{"compound": "three-Si-backbonded C dangling bond plus CH3 near the interface between SiO2 and the polar faces of 4H-SiC", "system": "0.9 Å into the 4H-SiC from its (000-1) carbon-face interface with SiO2 (interface 2)", "method": "HISS", "remark": "one site in one model; the site was built around H, so may be tight; a lower structure may be missing; its depth differs with its charge; not checked against measurements", "passivation reaction energy (negative if exothermic) exchanging atoms with graphite and H2 molecules (Fermi level at mid-gap of 4H-SiC) [eV]": -1.38, "ΔE_pass for CH4 → 1/2 H2 passivation (exothermic < 0), E_F at midgap of 4H-SiC [eV]": 0.07}